1. Ca-Nb co-doped wurtzite GaN with 25% Ca and 12.5% Nb on the cation sites, stress-free, one quasi-random Ga30Ca12Nb6N48 cell: HSE06 hybrid DFT (remark: not checked against measurements) longitudinal wave velocity along the c axis at constant electric displacement 5.38 km/s
2. wurtzite AlN doped with 8.33% Fe on the cation sites, stress-free, one quasi-random Al44Fe4N48 cell: r2SCAN+rVV10 longitudinal wave velocity along the c axis at constant electric displacement 10.71 km/s